Calculated properties

[r2SCAN+rVV10] Mn3FeGe2 [Ibam]: elongation of the Wulff shape = 1.05, flatness of the equilibrium crystal shape = 1.18, average surface energy of the equilibrium crystal shape = 1.479 J m-2, formation energy of a 5 nm nanoparticle = -0.006 eV per atom, sphericity of the Wulff shape = 0.92
[vdW-DF-cx] Sn2Bi2S5 [P-3m1]: elongation of the Wulff shape = 1, flatness of the equilibrium crystal shape = 2.52, relative area of the most exposed facet family in the Wulff construction = 51 %, average surface energy of the equilibrium crystal shape = 0.25 J m-2, formation energy of a 5 nm nanoparticle = -0.370 eV per atom, sphericity of the Wulff shape = 0.74
[r2SCAN+rVV10] In4La [Imma]: elongation of the Wulff shape = 1.02, flatness of the equilibrium crystal shape = 1.017, relative area of the most exposed facet family in the Wulff construction = 22 %, average surface energy of the equilibrium crystal shape = 0.86 J m-2, formation energy of a 5 nm nanoparticle = -0.312 eV per atom, sphericity of the Wulff shape = 0.97
[r²SCAN] SrO2 [I4/mmm]: elongation of the Wulff shape = 1, flatness of the equilibrium crystal shape = 1.958, relative area of the most exposed facet family in the Wulff construction = 51 %, average surface energy of the equilibrium crystal shape = 0.47 J m-2, formation energy of a 5 nm nanoparticle = -2.023 eV per atom, sphericity of the Wulff shape = 0.76
[r²SCAN] Mo2BC [Cmcm]: elongation of the Wulff shape = 1.09, flatness of the equilibrium crystal shape = 1.01, average surface energy of the equilibrium crystal shape = 1.90 J m-2, formation energy of a 5 nm nanoparticle = -0.103 eV per atom
[r²SCAN] IrBaO2 [Cmcm]: elongation of the Wulff shape = 1.8, flatness of the equilibrium crystal shape = 1.09, relative area of the most exposed facet family in the Wulff construction = 45 %, average surface energy of the equilibrium crystal shape = 0.76 J m-2, formation energy of a 5 nm nanoparticle = -1.649 eV per atom, sphericity of the Wulff shape = 0.89
[r2SCAN+rVV10] Y3Gd5O12 [I212121]: elongation of the Wulff shape = 1.002, flatness of the equilibrium crystal shape = 1, average surface energy of the equilibrium crystal shape = 1.21 J m-2, formation energy of a 5 nm nanoparticle = -3.666 eV per atom, sphericity of the Wulff shape = 0.86
[r²SCAN] Re2Y5O12 [C2/m]: elongation of the Wulff shape = 1.17, flatness of the equilibrium crystal shape = 1.2, relative area of the most exposed facet family in the Wulff construction = 55 %, average surface energy of the equilibrium crystal shape = 1.209 J m-2, formation energy of a 5 nm nanoparticle = -3.049 eV per atom, sphericity of the Wulff shape = 0.88
[r²SCAN] SnHf2C MAX phase [P63/mmc]: elongation of the Wulff shape = 1.17, flatness of the equilibrium crystal shape = 1, relative area of the most exposed facet family in the Wulff construction = 42 %, average surface energy of the equilibrium crystal shape = 1.82 J m-2, formation energy of a 5 nm nanoparticle = -0.582 eV per atom, sphericity of the Wulff shape = 0.94
[r2SCAN+rVV10] high-pressure monoclinic NbS3: elongation of the Wulff shape = 2.2, flatness of the equilibrium crystal shape = 2.21, relative area of the most exposed facet family in the Wulff construction = 54 %, average surface energy of the equilibrium crystal shape = 0.37 J m-2, formation energy of a 5 nm nanoparticle = -0.900 eV per atom, sphericity of the Wulff shape = 0.71
[r2SCAN+rVV10] BiPrCaBaO6 [P-1]: elongation of the Wulff shape = 1.09, flatness of the equilibrium crystal shape = 1.05, relative area of the most exposed facet family in the Wulff construction = 14 %, average surface energy of the equilibrium crystal shape = 1.13 J m-2, formation energy of a 5 nm nanoparticle = -2.448 eV per atom, sphericity of the Wulff shape = 0.93
[r²SCAN] ZnRh5Zr2B2 [P4/mbm]: elongation of the Wulff shape = 1, flatness of the equilibrium crystal shape = 1.05, relative area of the most exposed facet family in the Wulff construction = 40 %, average surface energy of the equilibrium crystal shape = 2.26 J m-2, formation energy of a 5 nm nanoparticle = -0.599 eV per atom, sphericity of the Wulff shape = 0.96